Compound & Symmetry & Case & Method & Remark & Result \\
\hline
(10-10) surface of AlN with one OH group bound to each outermost aluminum atom and one hydrogen atom to each outermost nitrogen atom & - & F atom (in F6W; bonded to W; one of 4 alike) of reacted WF6 (turned into F6OW (with O from the slab, on Al)), areal coverage of 1.08 per square nanometer & r²SCAN+rVV10 & the surface is metastable, as it has a lower form; other products may be lower & internuclear distance of the fluorine-tungsten bond 1.87 Å; perpendicular height above the outermost heavy atom of the adsorbate-free substrate 2.1 Å \\
Cu & Fm-3m & Zn-H pair (Zn on Cu's site and interstitial H), 108-site supercell, 2.03 Å apart, sharing 4 host neighbours, H beside 5 Cu & r2SCAN meta-GGA & - & shortest hydrogen-copper distance 1.71 Å \\
short-circuited Mo(110)/ZrO2(001)/Mo(110) capacitor with a polar Pca2_1 film & - & 8 cation planes thick, bcc Mo strained to fit the film, abrupt single-domain model, polarization counted from cubic fluorite, with 1/2 O removed for each outermost cation at its top interface, at the bottom electrode & r²SCAN+rVV10 & this method missed its lab check; includes any change in the interface's bonding & n-type Schottky barrier for P away from the electrode relative to P toward it -0.02 eV; effective screening length λ -0.002 Å \\
H2 adsorbed on (111)-oriented, Ni/Si-terminated NiSi after prior adsorption of 6.9 Cl atoms per nm² & - & periodic surface cell of 1.16 square nanometres & rev-vdW-DF2 & - & intra-adsorbate H–H bond length 0.75 Å \\
bare Al(111) surface & - & band of the antisymmetric Si-C stretch of CH3 bonded to Si (mixed with the rock of CH3 bonded to Si; 2 modes per cell) at the reacting site after the step SiMe3(NMe2) → SiMe3* + NMe2*, slab model with a cell area of 1.1 nm² & DFT (PBEsol) & not checked against measurements; the product may have lower forms & IR band intensity per simulation cell (electric field along the surface normal) 0.0 km/mol \\
HfZrO4 & Pc & Rh on Hf's site, net spin 1 μB at charge -4 and 0 μB at charge -5, in a metastable form at charge -5 & DD-r²SCAN & it has rearranged away from the named sites; one charge is never the lowest (negative U); such values missed their lab check & E_opt (vertical), electron photoionization to the conduction band from charge -5 1.89 eV \\
Si–O scission (cluster: Si(CH3)(OH)2-OSiH3, model for: low-k OSG, etchant: aq. OH⁻) & - & 4 extra explicit H2O, [etchant] = 1 M, associative pathway & ωB97M-V/C-PCM//B3LYP-D4 & this method missed its lab check & effective activation Gibbs energy at 25 °C (maximum rise above the lowest preceding minimum, reactants included) 59.3 kJ mol⁻¹; lg(k/s⁻¹) per bond from Eyring theory at 25 °C and c(etchant) = 1 mol/L 2.4 \\
Ti2CN & I41/amd & V migration by the interstitial mechanism, an ordered alloy & r2SCAN meta-GGA & - & Bader charge of V in the lowest-energy configuration 1.12 e; magnetic moment of V in the lowest-energy state 0 μ_B; relaxation volume in the lowest-energy state 19.6 Å^3; minimum V-N distance in the ground state 1.82 Å; minimum V-C distance in the ground state 1.86 Å; minimum V-Ti distance in the ground state 1.96 Å \\
a shorted capacitor of wurtzite Al0.67Sc0.33N (0001) between Ti-ended TiN(111) electrodes & - & 8 cation planes thick, ordered alloy with zigzag chains of the rarer cation, rock-salt TiN strained to fit the film, single domain, with Al in place of the metal of the electrode's first plane at its top interface, polarized toward the top interface & LDA on r²SCAN+rVV10 geometries & not checked against measurements; the electrode is strained by up to 5.6% & out-of-plane internal field E_int in the film (positive if parallel to the polarization) 4.6 MV/cm \\
sapphire (Al2O3) & - & point defect Tc(Al), lowest-energy configuration for each charge state & DD-r²SCAN & not checked against measurements & charge-state transition level (-1/0) referenced to the VBM 6.63 eV; pressure coefficient of ε(0/-1) − EV 12 meV/GPa; pressure derivative of the (0/-1) level depth below the conduction-band minimum 38 meV/GPa \\
SiC & F-43m & Nb_Si at the C core of the 90° Shockley partial dislocation, Burgers vector 1/6⟨112⟩, line along ⟨110⟩, glide plane (111), core structure: glide set, with the double-period reconstruction, one defect per 12.3 Å of line & HSE06 on r²SCAN geometries & the same calculation in r2SCAN missed its lab check in Si & dislocation binding energy for a Fermi level 0.55 eV above the valence band maximum, positive if attractive 0.97 eV; dislocation binding energy for a Fermi level 2.23 eV above the valence band maximum, positive if attractive 2.50 eV \\
β-Si3N4(0001) with 6.0 NH2 and 6.0 NH per nm² & - & etch step (*N)2(*NH)Si(NH2) + HF(g) + HF(g) → (*N)(*NH)SiF(NH2) + *NH + HF(g) (HF breaking the Si-N back bond (to *N), with a second HF as the proton's relay), 1.50 nm² cell & ωB97M-V//r²SCAN+rVV10 with a CCSD(T) cluster correction & not checked against measurements; a better way to the gas may need less & energy to desorb the gaseous product 0.30 eV \\
hydroxylated monoclinic HfO2(001) surface bearing 7.6 bridging OH/nm² & - & etch step *Hf + *OH + HF(g) + NH3(g) → *Hf-F + H2O(g) + NH3(g) (HF turning OH into H2O, with NH3 as the proton's relay), in-plane supercell area: 1.06 nm2 & r²SCAN+rVV10 & - & zero-point energy correction to the co-adsorption energy of the reactant pair before reaction 0.16 eV; ZPE(separated products) − ZPE(separated reactants) 0.00 eV \\
InAl3As4 & P-43m & point defect Ru(Al), chemically ordered alloy & HSE06 hybrid DFT & - & shortest Ru–As separation, defect charge +1 2.38 Å; off-centre displacement of the Ru atom at charge +1 0.01 Å; shortest Ru–As separation, defect charge 0 2.41 Å; off-centre displacement of the Ru atom at charge 0 0.04 Å; shortest Ru–As separation, defect charge -1 2.44 Å; off-centre displacement of the Ru atom at charge -1 0.00 Å \\
InAlP2 & P-4m2 & point defect Ba(In), at the chemical-potential limit giving the lowest formation energy, Δμ(Ba) = -2.41 eV, Δμ(In) = -0.45 eV (elemental references) & r²SCAN with HSE06 band edges & not converged with the cell's size; not checked against measurements & formation energy at the VBM for charge state +2 3.03 eV; formation energy at the VBM for charge state +1 2.93 eV; formation energy at the VBM for charge state 0 3.39 eV; formation energy at the VBM for charge state -1 4.20 eV; E_form (EF at midgap) 3.07 eV \\
fluorinated anatase TiO2(101), with 5.2 terminal F and 5.2 bridging F per nm², after adsorbing 0.9 HF per nm² & - & in-plane supercell area: 1.16 nm2 & rev-vdW-DF2//r²SCAN+rVV10 & - & ΔE_vac vs. the unmodified surface (referenced to the potential deep in the slab) -0.04 eV \\
Pd & Fm-3m & Ar trapped at a vacancy, Ar next to 12 Pd & r2SCAN meta-GGA & not checked against measurements; run without spin, though r2SCAN would give the crystal moments; the small cell strains the interstitial, raising its energy & binding energy of interstitial argon to the vacancy excluding ZPE (positive for attraction) 4.96 eV; E_bind(Ar_i–vacancy) incl. ZPE (attraction positive) 4.95 eV \\
RuOF4(ads) → RuF4(ads) + O(ads) on Ru(0001) at a CH3 precoverage of 5.9 nm⁻² & - & periodic surface cell of 1.02 square nanometres & harmonic transition-state theory on r²SCAN+rVV10//rev-vdW-DF2 & the same calculation in rev-vdW-DF2 missed its lab check on clean surfaces' barriers; any barrier to entering the layer is left out; may be too fast, as any rise to the separated fragments isn't counted & decadic logarithm of the reactive sticking coefficient at 300 °C in the absence of blocking by the layer 0.0 \\
monoclinic ZrO2 & P2_1/c & point defect Sr(Zr), spin magnetic moments of 0 and 1 μB in charge states 0 and -1, respectively, metastable in charge state -1 & DD-r²SCAN & one charge is never the lowest (negative U); one vibration describes it poorly; such values missed their lab check & effective mode energy in charge state 0, one-dimensional 0/-1 configuration coordinate 72 meV; HR factor, q = -1, starting at the q = 0 geometry 96; effective mode energy in charge state -1, one-dimensional 0/-1 configuration coordinate 40 meV \\
O interstitial near the interface between HfO2/SiO2 and Si0.75Ge0.25(001) strained to Si & - & depth 0.9 Å into a-SiO2 above interface 1, the upper Si0.75Ge0.25(001) face, Si coordination 2 at charge 0 and 2 at charge -2 & r2SCAN meta-GGA & one site in one model; shallow levels aren't counted; the defect moves or rebonds away from this site; its depth differs with its charge & equilibrium defect charge state across the full band gap of Si0.75Ge0.25 -2 e \\
silicon-doped Hf0.75Zr0.25O2, monoclinic P21/c polymorph, 3.12% cation-site doping & - & fully relaxed, single Hf23Zr8SiO64 SQS & r2SCAN meta-GGA & - & mean strain-clamped static permittivity, electronic plus ionic 18.0; lowest principal static κ at fixed strain 15.1; intermediate principal value of the clamped static dielectric tensor 18.3; maximum principal static dielectric constant, strain-clamped 20.5 \\
NbN & P-6m2 & C migration by the interstitial mechanism, at rest C takes a site of N and pushes that atom out, in the fastest direction, within the (001) plane, under 1 bar each of CH4 and H2, as if the solution stayed dilute and no compound formed & RPBE + harmonic transition-state theory on rescaled r²SCAN geometries and vibrations & not checked against measurements & base-10 logarithm of the permeability in atoms per meter per second at 100 °C -79.2; base-10 logarithm of the permeability in atoms per meter per second at 400 °C -31.4; base-10 logarithm of the permeability in atoms per meter per second at 800 °C -9.0 \\
amorphous In-Zn oxide (In:Zn = 1:2) & - & O atom (bonded to 1 In and 3 Zn at 1.94 to 2.14 Å), defect-free, quenched sample 5 & LAK on r²SCAN geometries & such values missed their lab check; a learned potential made the glass & ¹⁷O NMR quadrupolar coupling parameter C_Q -1.22 MHz \\
GaAs & - & H(i)-Sn(Ga) complex, spin-1/2 defect with charge +1 in a roughly C_3v configuration & PBEsol on HSE06 geometries & this charge is never the stable one & total spin population on the As atoms 0.48 electrons; total spin population on the Ga atoms 0.16 electrons; total spin population on the H atoms 0.10 electrons; total spin population on the Sn atoms 0.25 electrons \\